[r2SCAN molecular dynamics] rearranged bare m-HfO₂ (001), one impact of a neutral 25 eV Ar atom, incident along the normal, aimed at a point 0.1 Å from the highest Hf atom, on a line that passes 1.72 Å from O at the top and 0.10 Å from Hf 0.9 Å below the top, slab at 0 K, depths below the host's highest atom, negative above it (remark: one trajectory, not a mean): slab kinetic energy at 39.9 fs = 11.07 eV, slab kinetic energy at 48.6 fs = 9.22 eV, slab kinetic energy at 57.1 fs = 7.04 eV, slab kinetic energy at 65.6 fs = 5.80 eV, slab kinetic energy at 107.8 fs = 5.22 eV, slab kinetic energy at 275.8 fs = 6.52 eV
[PBEsol on HSE06 geometries] 4H-silicon carbide (space group P6₃mc, no. 186), Si-site Be, 4H polytype, charge 0, spin 1, on the hexagonal site of Si, about Cs symmetry, nucleus: C with 4 Si at 1.89 to 1.91 Å, 3.01 Å from the atom with the most spin, mean of 2 alike: isotropic ¹³C hyperfine coupling constant = 3.05 MHz, ¹³C anisotropic hyperfine parameter b (A∥ = a + 2b) = 2.91 MHz, N↑ − N↓ in the atom's Voronoi cell = 0.057 electrons
[rev-vdW-DF2//r2SCAN+rVV10] Ge(100)-(2×1), with one SH and one H on each dimer, and every SH on the same side of the row, etch step (*Ge)2(*GeH)Ge(SH) + H2O(g) + H2O(g) → (*Ge)2Ge(OH)(SH) + *GeH2 + H2O(g) (H2O breaking the Ge-Ge dimer bond, with a second H2O as the proton's relay), at a site where one Ge atom starts bonded to S at 2.26, Ge at 2.45, Ge at 2.46, Ge at 2.50 Å, 1.28 nm² cell (remark: r2SCAN+rVV10 missed its lab check on barriers): intrinsic activation energy (relative to the adsorbed reactant) = 1.32 eV, transition-state energy relative to the separated reactants = 0.39 eV, ETS − E_products(ads) = 0.65 eV, overall barrier height with desorption, max(Ej − Ei) for state j after state i = 1.32 eV
[r2SCAN+rVV10] single H₂ molecule on ideal (defect-free) free-standing 1H-WS₂ monolayer, in its physisorption well: center-of-mass distance from the midplane of the sheet = 4.62 Å, tilt angle of the molecular axis from the sheet normal = 84 °, q_Bader(molecule) = 0.00 e, shortest interatomic distance between the molecule's hydrogen and the sheet's sulfur = 3.38 Å, H-H bond length in the molecule = 0.743 Å, maximum displacement d_max of any atom in the sheet = 0.00 Å